{"compound": "MgTiCu2", "space_group": "P4/mmm", "method": "DFT (r2SCAN)", "Drude plasma energy ħΩ_p [eV]": 4.08, "vF,rms [×10⁵ m/s]": 4.24, "ρλ [×10⁻¹⁶ Ω m²]": 13.9, "min. plasma freq. [eV]": 3.92, "largest principal plasma frequency [eV]": 4.15, "ρλ product along the best axis [×10⁻¹⁶ Ω m²]": 12.7}
{"compound": "TbRuAsO", "space_group": "P4/nmm", "method": "DFT (r2SCAN)", "Drude plasma energy ħΩ_p [eV]": 2.81, "vF,rms [×10⁵ m/s]": 4.61, "ρλ [×10⁻¹⁶ Ω m²]": 29.9, "min. plasma freq. [eV]": 0.40, "largest principal plasma frequency [eV]": 3.42, "ρλ product along the best axis [×10⁻¹⁶ Ω m²]": 20.0}
{"compound": "HfFeIr4Zn2", "space_group": "P4/mmm", "method": "DFT (r2SCAN)", "Drude plasma energy ħΩ_p [eV]": 3.61, "vF,rms [×10⁵ m/s]": 6.26, "ρλ [×10⁻¹⁶ Ω m²]": 24.3, "min. plasma freq. [eV]": 3.51, "largest principal plasma frequency [eV]": 3.66, "ρλ product along the best axis [×10⁻¹⁶ Ω m²]": 23.7}
{"compound": "Ca2CuSi", "space_group": "Amm2", "method": "DFT (r2SCAN)", "Drude plasma energy ħΩ_p [eV]": 3.26, "vF,rms [×10⁵ m/s]": 4.63, "ρλ [×10⁻¹⁶ Ω m²]": 22.8, "min. plasma freq. [eV]": 2.59, "largest principal plasma frequency [eV]": 3.84, "ρλ product along the best axis [×10⁻¹⁶ Ω m²]": 19.0}
{"compound": "LaPd6In", "space_group": "P4/mmm", "method": "DFT (r2SCAN)", "Drude plasma energy ħΩ_p [eV]": 3.07, "vF,rms [×10⁵ m/s]": 4.03, "ρλ [×10⁻¹⁶ Ω m²]": 26.0, "min. plasma freq. [eV]": 3.04, "largest principal plasma frequency [eV]": 3.08, "ρλ product along the best axis [×10⁻¹⁶ Ω m²]": 25.9}
{"compound": "Hf5Mn4Cu", "space_group": "P4/mmm", "method": "DFT (r2SCAN)", "Drude plasma energy ħΩ_p [eV]": 3.11, "vF,rms [×10⁵ m/s]": 2.73, "ρλ [×10⁻¹⁶ Ω m²]": 15.0, "min. plasma freq. [eV]": 1.67, "largest principal plasma frequency [eV]": 3.62, "ρλ product along the best axis [×10⁻¹⁶ Ω m²]": 11.2}
{"compound": "Mg5Hg3", "space_group": "P63/mcm", "method": "DFT (r2SCAN)", "Drude plasma energy ħΩ_p [eV]": 5.34, "vF,rms [×10⁵ m/s]": 9.34, "ρλ [×10⁻¹⁶ Ω m²]": 17.2, "min. plasma freq. [eV]": 5.15, "largest principal plasma frequency [eV]": 5.69, "ρλ product along the best axis [×10⁻¹⁶ Ω m²]": 15.0}
{"compound": "CoCrSe3", "space_group": "Cmc21", "method": "DFT (r2SCAN)", "Drude plasma energy ħΩ_p [eV]": 2.09, "vF,rms [×10⁵ m/s]": 2.84, "ρλ [×10⁻¹⁶ Ω m²]": 34.4, "min. plasma freq. [eV]": 1.57, "largest principal plasma frequency [eV]": 2.48, "ρλ product along the best axis [×10⁻¹⁶ Ω m²]": 24.4}
{"compound": "Hf3Au2Al", "space_group": "Fd-3m", "method": "DFT (r2SCAN)", "Drude plasma energy ħΩ_p [eV]": 1.96, "vF,rms [×10⁵ m/s]": 2.31, "ρλ [×10⁻¹⁶ Ω m²]": 31.5}
{"compound": "BaPd2Al9", "space_group": "P6/mmm", "method": "DFT (r2SCAN)", "Drude plasma energy ħΩ_p [eV]": 3.84, "vF,rms [×10⁵ m/s]": 5.88, "ρλ [×10⁻¹⁶ Ω m²]": 21.2, "min. plasma freq. [eV]": 3.66, "largest principal plasma frequency [eV]": 4.18, "ρλ product along the best axis [×10⁻¹⁶ Ω m²]": 18.7}
{"compound": "Zr5AgBi3", "space_group": "P63/mcm", "method": "DFT (r2SCAN)", "Drude plasma energy ħΩ_p [eV]": 2.68, "vF,rms [×10⁵ m/s]": 3.78, "ρλ [×10⁻¹⁶ Ω m²]": 27.8, "min. plasma freq. [eV]": 2.06, "largest principal plasma frequency [eV]": 3.61, "ρλ product along the best axis [×10⁻¹⁶ Ω m²]": 16.2}
{"compound": "K2PaWO6", "space_group": "Fm-3m", "method": "DFT (r2SCAN)", "Drude plasma energy ħΩ_p [eV]": 1.84, "vF,rms [×10⁵ m/s]": 2.00, "ρλ [×10⁻¹⁶ Ω m²]": 31.6, "transport spin polarization [%]": 100}
{"compound": "Ba3PtZn3", "space_group": "C2/m", "method": "DFT (r2SCAN)", "Drude plasma energy ħΩ_p [eV]": 2.36, "vF,rms [×10⁵ m/s]": 3.32, "ρλ [×10⁻¹⁶ Ω m²]": 31.7, "min. plasma freq. [eV]": 2.04, "largest principal plasma frequency [eV]": 2.73, "ρλ product along the best axis [×10⁻¹⁶ Ω m²]": 23.9}
{"compound": "SmCoC2", "space_group": "Cc", "method": "DFT (r2SCAN)", "Drude plasma energy ħΩ_p [eV]": 0.77, "vF,rms [×10⁵ m/s]": 1.37, "ρλ [×10⁻¹⁶ Ω m²]": 124, "min. plasma freq. [eV]": 0.52, "largest principal plasma frequency [eV]": 0.89, "ρλ product along the best axis [×10⁻¹⁶ Ω m²]": 92.7}
{"compound": "LaZn2Al", "space_group": "Cmcm", "method": "DFT (r2SCAN)", "Drude plasma energy ħΩ_p [eV]": 3.10, "vF,rms [×10⁵ m/s]": 5.25, "ρλ [×10⁻¹⁶ Ω m²]": 28.3, "min. plasma freq. [eV]": 2.82, "largest principal plasma frequency [eV]": 3.36, "ρλ product along the best axis [×10⁻¹⁶ Ω m²]": 23.3}
{"compound": "Cu4In3Sn", "space_group": "Pmm2", "method": "DFT (r2SCAN)", "Drude plasma energy ħΩ_p [eV]": 7.79, "vF,rms [×10⁵ m/s]": 11.7, "ρλ [×10⁻¹⁶ Ω m²]": 9.72, "min. plasma freq. [eV]": 6.82, "largest principal plasma frequency [eV]": 8.45, "ρλ product along the best axis [×10⁻¹⁶ Ω m²]": 8.41}